DFT results

Q: What does MACE-MPA-0 (machine-learned potential) give for NaBiS2 (space group R-3m)?
A: The volume is 24 Å^3/atom.